Formula & Case & Method & Remark & O 1s XPS binding energy shift (initial-state approximation) referenced to the mean of all O sites in the defect-free film [eV] & O 1s binding energy shift in the initial-state approximation, relative to the same atom without the defect [eV] \\
\hline
low-density amorphous InGaZnO₄ (5.24 g/cm³) & O atom (bonded to 1 In, 1 Ga and 1 Zn; 3.10 Å from the defect) at an O vacancy (charge 0; the missing O was bonded to 2 In and 1 Ga; nearest metals In at 2.4 Å, In at 2.5 Å, Ga at 3.1 Å, Ga at 3.4 Å and In at 3.5 Å) & r2SCAN & not checked against measurements; a learned potential made the glass; with the core hole its sign may differ & 0.26 & 0.39 \\